Simulation summary

Calculations on a vacuum-separated ZrO2 (010) slab containing 5 cation planes and constructed from the non-centrosymmetric orthorhombic structure (space group Pca2_1) (bulk polarization along c, pristine surfaces) with HSE06 on r2SCAN+rVV10 geometries (remark: not checked against measurements; it may have no barrier to the lower form; only metastable) yield an abs. face-to-face vacuum-level offset of 0.11 eV.